Q: What does HSE06 give for ordered ScMg0.5Zn0.5 (P4/mmm) (remark: doubtful)?
A: The average vF is 3.449 10⁵ m/s.

Q: What does PBEsol give for HfNi3 (Pm-3m) (on the lattice of HfIr3)?
A: The average vF is 1.580 10⁵ m/s and the highest spin magnetic moment among all atomic sites is 0.000 Bohr magnetons.

Q: What does PBEsol give for ScCd2Ge (P4/mmm) (remark: doubtful)?
A: The average vF is 7.128 10⁵ m/s.

Q: What does PBEsol give for Ge3C (R3m) (-0.75% uniaxial strain along [11-20])?
A: The average vF is 4.268 10⁵ m/s, the unscreened plasma energy averaged over polarisation directions is 2.592 eV, the directionally averaged resistivity–mean free path product is 40.47 10⁻¹⁶ Ω m², the E(ε) − E(0) is 0.331 meV per atom and the σ (uniaxial, tension positive) is -0.824 GPa.

Task: estimate the r2SCAN+D3(BJ) result for vulcanite copper monotelluride (ε_biax = +4.5% in the (001) plane, all other strains zero).
Answer: average vF 6.381 10⁵ m/s, E(ε) − E(0) 25.50 meV per atom and half-trace of the in-plane stress tensor (compression negative) 3.538 GPa

Task: estimate the PBEsol result for CdAu3 (Pm-3m) (remark: doubtful).
Answer: average vF 10.94 10⁵ m/s

Q: What does PBEsol+D3(BJ)-ATM give for ZnRh2In (Fm-3m) (remark: doubtful)?
A: The average vF is 6.902 10⁵ m/s.

Task: estimate the PBEsol result for ZnRuLa (P-6m2) (remark: doubtful).
Answer: average vF 3.233 10⁵ m/s